Calculated properties

With DFT (LDA), we obtain for Ti-doped polar orthorhombic Hf0.5Zr0.5O2 (Pca2₁) with Ti on 12.5% of cation sites ((001)-oriented film at +2% epitaxial strain, biaxial, one Hf14Zr14Ti4O64 special quasirandom structure, uniform switching in which polar layers become spacers and vice versa) (remark: the same calculation in r2SCAN+rVV10 missed its lab check; real films switch at far lower fields) an intrinsic coercive field from the path's steepest slope (forward) of 39.8 MV/cm and an intrinsic coercive field from the path's steepest slope (backward) of 26.1 MV/cm.
With r²SCAN-D4/SMD//B3LYP-D4, we obtain for the aqueous cleavage of the Si-O bond of Si(OH)3-OB(OH)2 (a cluster model of borosilicate glass) by HO2⁻ (keeping its O-O bond) (explicit solvation by 3 further H2O, 1 mol dm⁻³ etchant, by an associative mechanism) (remark: this method missed its lab check) a Gibbs energy barrier at 25 °C (largest rise from the reactants or any minimum reached first) of 57.0 kJ/mol and a log10 of the Eyring rate per bond in s⁻¹ (25 °C, 1 mol/L of etchant) of 2.8.
Calculations on GaAlAs2 (space group P-4m2) with 12.5% of the Al atoms replaced by Zn (1.4×10²¹ cm⁻³) (periodically doped ordered alloy, neutral impurities, r2SCAN cell parameters from before doping, excluding SOC) with HSE06 on r²SCAN geometries (remark: not checked against measurements) yield a Fermi level below the valence band edge (undoped host with as many holes in jellium) of 0.297 eV.
With DD-RSH-CAM, we obtain for Sb_Al in InAlP2 in P-4m2, tetragonal a transition level above valence band (+2/+1) of 1.04 eV, a transition level below conduction band (+2/+1) of 1.33 eV, a transition level above valence band (+1/0) of 1.35 eV, a transition level below conduction band (+1/0) of 1.02 eV, a transition level above valence band (0/-1) of 2.16 eV and a transition level below conduction band (0/-1) of 0.21 eV.
Calculations on an O atom (in C5H15N2O3Sn; bonded to O and Sn) of the adsorbed product of the step O-SnMe(NMe2)2* + O3 → O-Sn(NMe2)2(OOOMe)* (earlier: SnMe(NMe2)3 binds at O-H and loses NMe2 as HNMe2) on (101)-oriented α-cristobalite SiO2 with a single-silanol surface concentration of 4.9 × 10¹⁴ cm⁻² (adsorbed at an areal density of 0.61/nm²) with PBEsol ΔSCF on r²SCAN+rVV10 geometries (remark: not checked against measurements; the product may have lower forms; less sure, as electrons probably drifted into a level that the hole pulls down) yield a core-level O 1s binding-energy shift (relative to O bonded to O in gaseous O3) of -3.53 eV.
Calculations on polar orthorhombic (Pca21) Hf0.5Zr0.5O2 with uncompensated vacancies on 3.12% of the O sites ((111) film at +2% biaxial strain, one quasi-random Hf16Zr16O62 cell, uniform polarization reversal through the tetragonal structure) with r²SCAN+rVV10 (remark: the tetragonal structure is distorted) yield a mean travel of the anions relative to the cations of 0.566 Å and an effective charge of an anion over its travel of -1.95 e.
With rev-vdW-DF2, we obtain for the band of the antisymmetric Ru-C stretch of CH bonded to two C and Ru (mixed with the skeletal bend at CH bonded to two C and Ru; the higher in wavenumber of 2 such; 3 modes per cell) at the reacting site after the step Ru(EtCp)2 → C14H17Ru* + H* (Ru(EtCp)2 dissociates at a C-H bond of an ethyl's CH3) on clean Ir(111) surface (1.0 nm² supercell) (remark: such values missed their lab check in r2SCAN+rVV10; the product may have lower forms) a harmonic wavenumber (intensity-weighted mean) of 439 cm-1.
Calculations on the reaction Ni(CO)4* → Ni(CO)3* + CO* on Si-terminated NiSi2(111) precovered with 5.2 CO per nm² (1.15 nm² surface supercell) with harmonic transition-state theory on rev-vdW-DF2 (remark: this method missed its lab check on clean surfaces' barriers; the surface itself rearranges; may be too fast, as any rise to the separated fragments isn't counted) yield a log10 of the forward rate constant in s⁻¹ (200 °C) of 6.8, a log10 of the forward rate constant in s⁻¹ (300 °C) of 7.6 and a log10 of the forward rate constant in s⁻¹ (400 °C) of 8.2.
Calculations on the first transition state in the aqueous oxidation of the Ge-Si bond of GeH(SiH3)(OH)-SiH3 (a cluster model of SiGe) by H2O2 with NH3 (3 further explicit waters, etchant at 1 mol/L, its parts already together, multistep oxidation; at this point: Si-O forms and H transfer) with B3LYP-D4/C-PCM yield a Ge-Si distance (bond to the leaving group) of 2.394 Å and a magnitude of the imaginary frequency of 192 cm-1.
With BEEF-vdW on rev-vdW-DF2 geometries, we obtain for an ordered monolayer of the carboxylic acid C19H38O2 (R-COOH → RCOO* + ½ H2, R = octadecyl) on clean RuAl(110) surface (3.19 molecules per square nanometre, with 2 in the computational cell) (remark: this kind of calculation missed its lab check; r2SCAN+rVV10's magnetism here may be an artefact; such changes were mostly too negative) a change in work function on coating of -0.96 eV.
With rev-vdW-DF2, we obtain for an ordered monolayer of the amine C4H11N (R-NH2 → RNH2*, R = butyl) on bare tetragonal W2N(001), of the β-Mo2N type (3.64 molecules per nm², 2 per cell) (remark: not checked against measurements) a work function of the uncoated surface of 4.23 eV.
Calculations on Ca diffusing by the vacancy mechanism in V2AlC in P63/mmc, hexagonal (substituting for Al, as a complex with a vacant Al site) with PBEsol on r²SCAN geometries (remark: not checked against measurements; an upper bound; activation energies built on it missed their lab check) yield a migration barrier (within the (001) plane) of 0.72 eV and a top of the highest hop in which the guest moves (above the lowest guest-vacancy pair) of 0.10 eV.
Calculations on a primary knock-on tungsten atom in WS2 (2H, bonded to 6 S, 150-atom periodic cell, 0 K, lattice optimised with r2SCAN+rVV10, four-index PKA direction [0.69 0.31 -1 -0.51], 31° from the closest bond, path 1.2 Å from the S atom lying 2.1 Å ahead, ER = 17.2 eV (single run)) with PBEsol on r²SCAN geometries (remark: not checked against measurements) yield an energy stored in the relaxed damage of 9.24 eV.
With CCSD(T)//ωB97X-D3(BJ), we obtain for the gas-phase dissociative electron attachment e⁻ + AlMe3(thf) → AlMe3⁻ + THF (thf: tetrahydrofuran) (remark: not checked against measurements) a thermochemical threshold energy at 0 K of 1.04 eV.
Calculations on the gas-phase protolysis WCl5 + H2O2 → W(OOH)Cl4 + HCl with CCSD(T)//ωB97X-D3(BJ) (remark: the same calculation in ωB97M-V missed its lab check on transition metals' reaction enthalpies; strong spin-orbit coupling is left out) yield a reaction enthalpy at 298 K of -31.2 kJ/mol.
Calculations on a-SiOₓ, x = 1.75, with a single Rh interstitial (averaged over cells with only the lowest-energy site of each counted) with PBEsol on r²SCAN geometries (remark: not checked against measurements; the glass is a bond-switching model) yield a transition level above valence band (+1/0) of 1.96 eV and a transition level above valence band (0/-1) of 2.28 eV.
Calculations on H_i in a-In-W-Zn-O (In:W:Zn = 3:1:2) (simulation cell of 155 atoms, sample ID 5, Fermi level at the conduction band bottom, energies vs. ½H2) with HISS (remark: a learned potential made the glass; not checked against measurements) yield a formation energy at the most stable site (charge +1) of -0.29 eV and a formation energy at the most stable site (charge -1, counting only the hydride at -1) of -0.48 eV.
With rev-vdW-DF2//r²SCAN+rVV10, we obtain for the etch step (*Ge)(*GeH)2Ge• + PF5(g) → (*Ge)(*GeH)2GeF + PF4(g) (the dangling bond taking F from PF5) on hydrogen-terminated germanium (110) with one Ge-H bond per top-layer atom (1.36 nm² supercell) (remark: r2SCAN+rVV10 missed its lab check on barriers; semilocal DFT tends to lower or remove radicals' barriers) a transition-state energy (relative to the separated reactants) of 0.37 eV and a reverse barrier (from the adsorbed products) of 0.17 eV.
Calculations on the Ta_Zr-C_O associate in monoclinic ZrO2 (charge 0, spin 1/2, on the O site with 4 Zr at a mean 2.21 Å, about C1 symmetry, nucleus: Ta with 6 O at 1.95 to 2.28 Å and 1 C at 2.04 Å, part of the defect, 2.04 Å from the atom with the most spin) with hybrid DFT (HSE06) (remark: transition-metal guests' couplings missed their lab check; this charge is never the stable one; the isotropic part lacks core polarization; in a test radical the isotropic part was over 25% off the all-electron value) yield an axial ¹⁸¹Ta hyperfine coupling b (A∥ = a + 2b) of 3.30 MHz.
Calculations on (111) cleavage of AlSb in F-43m, cubic (interlayer spacing 2.67 Å at the cut, Al termination on one face and Sb on the other) with DFT (r2SCAN) (remark: on a k-mesh that may miss the band edges) yield a calculated band gap (at a rigid opening of 0.15 Å) of 1.53 eV, a calculated band gap (at a rigid opening of 0.3 Å) of 1.46 eV, a calculated band gap (at a rigid opening of 0.45 Å) of 1.35 eV, a calculated band gap (at a rigid opening of 0.6 Å) of 1.20 eV, a calculated band gap (at a rigid opening of 0.66 Å) of 1.13 eV and a calculated band gap (at a rigid opening of 0.8 Å) of 0.95 eV.
Calculations on the aqueous cleavage of the Ge-N bond of GeF3-NH2 (a cluster model of the oxidised surface of a nitride of Ge) by H3PO4 (3 further explicit waters, etchant at 1 mol/L, associative path) with ωB97M-V/SMD//B3LYP-D4 (remark: this method missed its lab check) yield a Gibbs energy barrier at 25 °C (largest rise from the reactants or any minimum reached first) of 90.8 kJ/mol and a log10 of the Eyring rate per bond in s⁻¹ (25 °C, 1 mol/L of etchant) of -3.1.
Calculations on the Vac_B-Si_B associate in c-BN (charge -1, spin 1/2, about Cs symmetry, nucleus: N with 2 B at 1.47 Å and 1 Si at 1.62 Å, 2.64 Å from the atom with the most spin) with hybrid DFT (HSE06) yield a net p spin on the atom (in its PAW sphere) of 0.022 electrons.
Calculations on a B atom (in B2H6; bonded to 3 H, and to N of the surface) of reacted B2H6 (rearranged) on clean GaN(10-10) (adsorbed at an areal density of 1.01/nm²) with r²SCAN on r²SCAN+rVV10 geometries (remark: other products may be lower) yield a Bader charge of B (ground state) of 1.91 e, a Bader charge of B (with the core hole, counting its charge) of 0.35 e and an adsorbate's gain of Bader electrons with the core hole (which overstates the charge transfer) of 0.68.
With DFT-PBEsol, we obtain for ordered Pt-for-Mo substitution (1 per 16 Mo sites) in Mo in Im-3m, cubic (neutral Mo15Pt supercell, space group Pm-3m, uniaxial tension along [100], transverse stresses relaxed) (remark: not checked against measurements; earlier instabilities weren't tested) an ideal tensile strength (first peak of the true stress) of 20.9 GPa, an engineering tensile strain at the peak stress of 11.1 % and a change in the ideal tensile strength from the pure host's of -30.4 %.
Calculations on Zr on Al's site next to interstitial N in wurtzite AlN in P63mc (charge +1, spin 1/2, about C1 symmetry, nucleus: Zr with 6 N at 2.03 to 2.66 Å, part of the defect, 2.06 Å from the atom with the most spin) with r²SCAN on HSE06 geometries (remark: the isotropic part lacks core polarization; in a test radical the isotropic part was over 25% off the all-electron value) yield an axial ⁹¹Zr hyperfine coupling b (A∥ = a + 2b) of -2.60 MHz.
With DFT (r2SCAN), we obtain for an O atom (neighbours In at 2.05 Å (which has 5 O), In at 2.10 Å (6 O), In at 2.11 Å (5 O); 2.69 Å from the defect) at interstitial H (charge -1; as H on metal; nearest metals In at 1.8 Å, In at 2.1 Å, Zn at 3.0 Å, In at 3.1 Å and In at 3.4 Å) in amorphous multicomponent oxide with In, Ga and Zn cations in a mole ratio of 4:1:1 (remark: not checked against measurements; a learned potential made the glass; usually not the lowest form at this charge; without the cell's charged background, about 0.2 eV higher per unit of positive charge; with the core hole its sign may differ) an initial-state O 1s binding-energy shift (relative to its element's mean in the defect-free film) of -0.21 eV and an initial-state O 1s binding-energy shift (relative to the same atom without the defect) of -0.69 eV.
With ωB97X-D3(BJ), we obtain for the abstraction Si(OCH3)4(g) + CH3(g) → Si(OCH2)(OCH3)3(g) + CH4(g) a C-H distance (new bond in the second product) of 1.10 Å, a C-H Mayer bond order (new bond in the second product) of 1.00 and a Hirshfeld charge on the C in the second product of -0.17 e.
With LAK on r²SCAN geometries, we obtain for a Ga atom (bonded to 4 O; to 5 O without the defect; 3.98 Å from the defect) at an O vacancy holding two H (charge 0; as two H on metals; the missing O was bonded to 2 In and 2 Ga; nearest metals Ga at 2.0 Å, Ga at 2.0 Å, In at 2.6 Å, In at 2.6 Å and Ga at 3.5 Å) in In-Ga-O in the amorphous phase (In:Ga at. ratio 2:1) (remark: such values missed their lab check; a learned potential made the glass) a quadrupole coupling C_Q of ⁷¹Ga of 24.1 MHz.
With a mean-field microkinetic model on RPBE//rev-vdW-DF2 (worse than guessing on published processes), we obtain for Ni(tmeda)Cl2/HCOOH thermal ALD of Ni on Ni(111) (doses: 10 Pa for 2 s then 100 Pa for 10 s, with 5 s purges, tmeda: tetramethylethylenediamine) (remark: this model missed its lab check; the model has no sink for the precursor's carbon, so any that stays limits growth; the precursor may be bound too weakly, as this method favours another spin; unlimited, CVD-like growth from an endless supply of gas, with solid C favoured) a net Ni growth per cycle (400 °C) of 1.9 atoms/nm².
Calculations on a hydroxyl's O at interstitial H (charge +1) in In-Zn-O in the amorphous phase (In:Zn at. ratio 1:3) with LAK with a full core hole on r²SCAN geometries (remark: such values missed their lab check; a learned potential made the glass; some sites include a lasting rearrangement of the glass) yield a shift of the onset of the O K-edge absorption (relative to the same atom without the defect, highest of 31 sites) of 2.34 eV, a scatter (1σ) of the shift of the onset of the O K-edge absorption (over 31 sites) of 0.25 eV, a shift of the onset of the O K-edge absorption (relative to the same atom without the defect, mean over the 6 sites where it's bonded to 2 In and 1 Zn) of 1.72 eV, a shift of the onset of the O K-edge absorption (relative to the same atom without the defect, mean over the 4 sites where it's bonded to 1 In and 1 Zn) of 1.74 eV, a shift of the onset of the O K-edge absorption (relative to the same atom without the defect, mean over the 8 sites where it's bonded to 1 In and 2 Zn) of 1.89 eV and a shift of the onset of the O K-edge absorption (relative to the same atom without the defect, mean over the 12 sites where it's bonded to 3 Zn) of 1.82 eV.
With HSE06 + transition-state theory with a kT/h prefactor, we obtain for a single O vacancy near where Al2O3 meets the As-terminated (001) face of GaAs (2.5 Å into the amorphous Al2O3 from interface 1, the upper As-terminated (001) face of GaAs against Al2O3, total charge +1, reaction: H in the O vacancy → the vacancy + H on a nearby anion) (remark: one path at one site in one model; the products have a lower arrangement; not checked against measurements) a log10 of the zero-point-corrected reverse rate per second (at 125 °C) of 5.9 and a log10 of the zero-point-corrected reverse rate per second (at 400 °C) of 9.0.
Calculations on an N atom (in a molecule with no bond to the surface; bonded to 2 N; accepting an H bond from O) of intact adsorbed benzotriazole on Si(100)(2×1) with 0.5 ML OH and 0.5 ML H paired on each dimer, with OH confined to one side of the row (adsorbed at an areal density of 0.85/nm²) with r²SCAN on r²SCAN+rVV10 geometries (remark: the surface is metastable, as it has a lower form) yield a Bader charge of N (ground state) of -0.11 e.